First-principles data

r²SCAN+rVV10 predicts that Y6ZnSe4 (Cmcm, orthorhombic) has an Y 4d contribution to N(E_F) in states per eV per Y atom of 1.02, a Zn 3d contribution to N(E_F) in states per eV per Zn atom of 0.025 and a Se 4p contribution to N(E_F) in states per eV per Se atom of 0.080.
r²SCAN+rVV10 predicts that TaRuS4 (Pmn21, orthorhombic) has a Ru 4d contribution to N(E_F) in states per eV per Ru atom of 0.28, a Ta 5d contribution to N(E_F) in states per eV per Ta atom of 0.10 and a S 3p contribution to N(E_F) in states per eV per S atom of 0.16.
r²SCAN predicts that Dy3Cu4Ge4 (Immm, orthorhombic) has a Dy 5d contribution to N(E_F) in states per eV per Dy atom of 0.31, a Cu 3d contribution to N(E_F) in states per eV per Cu atom of 0.082, a Ge 4s contribution to N(E_F) in states per eV per Ge atom of 0.011 and a Ge 4p contribution to N(E_F) in states per eV per Ge atom of 0.17.
r²SCAN predicts that Sr3Pt5In6 (Pmmn) has a Sr 4d contribution to N(E_F) in states per eV per Sr atom of 0.43, a Pt 5d contribution to N(E_F) in states per eV per Pt atom of 0.28, an In 5s contribution to N(E_F) in states per eV per In atom of 0.072 and an In 5p contribution to N(E_F) in states per eV per In atom of 0.53.
r²SCAN predicts that Co3Ni13 (Amm2) has a Co 3d contribution to N(E_F) in states per eV per Co atom of 1.04 and a Ni 3d contribution to N(E_F) in states per eV per Ni atom of 1.26.
r²SCAN predicts that TiFeSi (P-62m, hexagonal) has a Ti 3d contribution to N(E_F) in states per eV per Ti atom of 0.61, a Fe 3d contribution to N(E_F) in states per eV per Fe atom of 0.52 and a Si 3p contribution to N(E_F) in states per eV per Si atom of 0.13.
r²SCAN gives TmZn2 (Imma, orthorhombic) a Tm 5d contribution to N(E_F) in states per eV per Tm atom of 0.91 and a Zn 3d contribution to N(E_F) in states per eV per Zn atom of 0.012.
r²SCAN predicts that SrMgPdAg (R3m, rhombohedral) has a Sr 4d contribution to N(E_F) in states per eV per Sr atom of 0.49, a Pd 4d contribution to N(E_F) in states per eV per Pd atom of 0.12 and an Ag 4d contribution to N(E_F) in states per eV per Ag atom of 0.026.